DFT results

isolated neutral Hf–Bi atom pair, lowest-lying state found, measured from the free-atom dissociation limit by scalar-relativistic Hartree-Fock (remark: not checked against measurements) => two-body interaction energy at 0.45 Å separation 7887.1 eV, two-body interaction energy at 0.5 Å separation 5498.5 eV, two-body interaction energy at 0.6 Å separation 2828.9 eV, two-body interaction energy at 0.7 Å separation 1575.1 eV, two-body interaction energy at 0.8 Å separation 919.4 eV, two-body interaction energy at 0.9 Å separation 558.6 eV
Li$_{5}$Tl$_{2}$ [R$\bar{3}$m, No. 166], after r2SCAN structural relaxation by hybrid DFT (HSE06) => ρλ along the a axis at constant λ 12.7 ×10⁻¹⁶ Ω m², ρ₀λ product along c (constant mean free path approximation) 13.0 ×10⁻¹⁶ Ω m², ρλ (constant λ, from direction-averaged σ) 12.8 ×10⁻¹⁶ Ω m²
the reaction Mo(PhEt)* + O* → Mo* + cyclo[C(CH2CH3)CHCH(O)CHCHCH]* on Mo(111), PhEt: ethylbenzene by optB88-vdW//rev-vdW-DF2 (remark: the same calculation in rev-vdW-DF2 missed its lab check; the saddle is only one stage's, and another may be higher; DFT didn't follow the whole path; an earlier saddle may be higher) => E$_{TS}$ − E$_{IS}$, with the reactants adsorbed separately as the initial state 2.40 eV
Ir(111) slab with a p(2×2) array of O adatoms in threefold fcc positions (¼ monolayer), F atom (bonded to Ir of the surface) of reacted CF2 (split into CF (on Ir and O) and F (on Ir)), surface concentration Γ = 0.98 nm⁻² by PBEsol ΔSCF on r2SCAN+rVV10 geometries (remark: not checked against measurements; other products may be lower) => F 1s XPS chemical shift referenced to F bonded to C in the free CF$_{2}$ molecule after addition of the adsorbate-free surface's work function -7.68 eV
amorphous In-Ga-Zn-O (In:Ga:Zn = 1:2:1), In atom (bonded to 5 O; to 6 O without the defect; 2.47 Å from the defect) at an O vacancy (charge +2; the missing O was bonded to 3 In; nearest metals In at 2.3 Å, In at 2.5 Å, In at 2.7 Å, Ga at 3.3 Å and Ga at 3.9 Å) by LAK on r2SCAN geometries (remark: such values missed their lab check, which had only other elements; a learned potential made the glass) => ¹¹⁵In quadrupolar coupling constant C_Q -327 MHz
gas-phase dissociative electron attachment e⁻ + GaCl(OEt) → Ga(OEt) + Cl⁻ by B2GP-PLYP-D3(BJ)//ωB97X-D3(BJ) (remark: not checked against measurements) => thermochemical threshold at 0 K -1.37 eV
amorphous Ga-Zn-O with Ga:Zn = 5:1, Ga atom (bonded to 4 O at 1.84 to 1.91 Å), defect-free, melt-quenched sample 2 by LAK on r2SCAN geometries (remark: such values missed their lab check; a learned potential made the glass) => ⁷¹Ga QCC (C_Q) 34.8 MHz
gaseous IrBr3, name: iridium tribromide by r2SCAN-D4//ωB97X-D3(BJ) (remark: not checked against measurements; a ground state's spin is unsure) => adiabatic IE 8.81 eV, adiabatic EA 3.08 eV, anion vertical electron detachment energy (VEDE) 3.21 eV
diamond-cubic Ge [Fd-3m], N on Ge's site next to S on Ge's site, at the measured lattice, charge +1, atom: N with 3 Ge at 1.94 to 1.95 Å, part of the defect by DFT (r2SCAN) => N Bader charge q (ground state) -1.37 e
SiO$_{2}$(101) (α-cristobalite, 4.9 F/nm²), etch step (*O)2SiF2 + H2O(g) → (*O)SiF2(OH) + *OH (H2O breaking the Si-O back bond; once the site has reacted with 1 HF), lateral cell size: 1.63 nm² by transition-state theory on RPBE//r2SCAN+rVV10 (remark: r2SCAN+rVV10 missed its lab check on barriers; a lower path may exist) => log10 of the reaction rate per free site in s⁻¹ from the gas phase at 1 Torr and 25 °C -20.2, log10 of the reaction rate per free site in s⁻¹ from the gas phase at 1 Torr and 250 °C -10.7, log10 of the reaction rate per free site in s⁻¹ from the gas phase at 1 Torr and 600 °C -5.5
isolated Cu atom adsorbed on Rh(111) covered by two pseudomorphic Ru overlayers by DFT (PBEsol) (remark: not checked against measurements; the added element's arrangement is assumed) => activation energy for adatom hopping along the easiest direction 0.115 eV
Ag [Fm-3m], jump of one solute Co atom into a neighboring Ag vacancy, 2.9 Å jump with fractional vector 0, 0.5, 0.5 by RPBE + a wind-force scattering model (remark: the same calculation in r2SCAN missed its lab check; rough, as its electronic state may switch along the path; the functionals differ widely) => electron-wind coefficient K = Z*$_{wind}$ ρ for current along the jump (negative for a push along the electron flow) -154 μΩ-cm